When the gas-phase reaction CH2CHOH → CH2CHO + H is calculated with ωB97M-V//PBE0-D3(BJ) (remark: not checked against measurements), the Δ$_{r}$H(298 K) is 354.5 kJ mol⁻¹. We ran r2SCAN on a free-standing 3.98 nm thick (110) film of Ta (Im-3m) (17 atomic layers) (remark: not checked against measurements) and found that its E − E$_{bulk}$ per atom at 0 K is 0.145 eV per atom and its (E − E$_{bulk}$)/A at 0 K (A the nominal surface area) is 2.54 J/m^2.